First-principles data

| crystal | symmetry | case | theory | result |
|---|---|---|---|---|
| S1 V2 Zr1 | Cmcm, #63 | - | r2SCAN meta-GGA | crystal density 6.337 g/cm³; average distance from each atom to its closest neighbor 2.434 Å; a 3.331 Å; length of lattice vector b 9.575 Å; c-axis length 7.398 Å; V-site bond length averaged over the 3 nearest neighbours 2.381 Å |
| C1 O1 Se1 | R3m, #160 | (10-10)-plane biaxial strain: +1.5% | DFT-LDA | E(ε) − E(0) 0.614 meV per atom; mean in-plane normal stress in the tension-positive convention 0.461 GPa |